Within mBJ, RbCdGeAs2 (P-1) is found to have a computed Eg^dir − Eg (mBJ) of 0.09 eV.
Within mBJ, Ca3SbBO3 (P63/mmc) is found to have a computed Eg^dir − Eg (mBJ) of 0.14 eV.
terbium disulfide (P2_1/c) was studied in mBJ (remark: 4f levels left out), where its computed Eg^dir − Eg (mBJ) equals 0.72 eV.
Within mBJ, Cu2ZnSnTe3Se (Cm) is found to have a computed Eg^dir − Eg (mBJ) of 0.17 eV.